Simulation summary

Within optB88-vdW, LaYSbBi in R3m is found to have a density of states within about 0.2 eV of the Fermi level of 0.143 states/eV per atom.
BaBiN3 in Pm-3m was studied in TM, where its density of states within about 0.2 eV of the Fermi level equals 1.142 states/eV per atom.
La2Ni4Sb2CN in C2/m (-1.5% uniaxial strain along [010]) was studied in DFT (r2SCAN), where its density of states within about 0.2 eV of the Fermi level equals 0.678 states/eV per atom, its energy relative to the unstrained cell equals 1.516 meV/atom and its uniaxial stress, positive in tension equals -1.777 GPa.
HfRu2Cu in P4/mmm (at 4 GPa) was studied in AM05, where its density of states within about 0.2 eV of the Fermi level equals 1.145 states/eV per atom and its mean Fermi velocity equals 3.304 10⁵ m/s.
1T-palladium diselenide (+2.4% uniaxial strain along [0001]) was studied in hybrid DFT (HSE06), where its density of states within about 0.2 eV of the Fermi level equals 0.289 states/eV per atom and its mean Fermi velocity equals 4.604 10⁵ m/s.
Within BEEF-vdW, Ti2PdNiSi4 in Pm is found to have a density of states within about 0.2 eV of the Fermi level of 0.422 states/eV per atom.
Within DFT (LDA), AlB4NAs4 in R3m (at 5 GPa) (remark: doubtful) is found to have a density of states within about 0.2 eV of the Fermi level of 0.141 states/eV per atom.
Within HLE17, VFeIrNi in Pmmm (+0.5% biaxial strain in the (001) plane) (remark: doubtful) is found to have a density of states within about 0.2 eV of the Fermi level of 0.665 states/eV per atom, a mean Fermi velocity of 3.893 10⁵ m/s, a spin polarisation near the Fermi level of -55.98 % and a largest spin moment on one atom of 2.871 μB.
SrNbSb2 in R-3m was studied in DFT-PBEsol, where its density of states within about 0.2 eV of the Fermi level equals 0.654 states/eV per atom and its mean Fermi velocity equals 3.311 10⁵ m/s.
Within LDA (VWN), BaPbCoGe2 in I4mm (on the lattice of BaPbRhGe2) is found to have a density of states within about 0.2 eV of the Fermi level of 0.635 states/eV per atom.
Within r2SCAN-L, TiCuB in P-3m1 is found to have a density of states within about 0.2 eV of the Fermi level of 0.492 states/eV per atom.
Within DFT-PBEsol, SrEu4Ag5 in P4/mmm (on the lattice of SrCa4Ag5) (remark: doubtful) is found to have a density of states within about 0.2 eV of the Fermi level of 1.281 states/eV per atom.
Within OFR2, In2AlSb3 in I4/mmm (+3% uniaxial strain along [110], other dimensions held) is found to have a density of states within about 0.2 eV of the Fermi level of 0.621 states/eV per atom.
Fe4IrPdSi2 in P-4m2 was studied in DFT-PBEsol, where its density of states within about 0.2 eV of the Fermi level equals 0.678 states/eV per atom, its spin polarisation near the Fermi level equals -26.36 %, its largest spin moment on one atom equals 2.701 μB and its orbital moment of the most magnetic element equals 0.043 μB.
Ti7Ru in I4/mmm was studied in DFT-PBEsol, where its density of states within about 0.2 eV of the Fermi level equals 1.703 states/eV per atom, its shear modulus (Hill average) equals 33.20 GPa, its Young's modulus (Hill average) equals 91.98 GPa, its elastic constant C11 equals 195.8 GPa, its elastic constant C12 equals 101.7 GPa and its elastic constant C13 equals 107.8 GPa.
Within DFT (r2SCAN), Zr2V2CN3 in Cmmm is found to have a density of states within about 0.2 eV of the Fermi level of 0.487 states/eV per atom.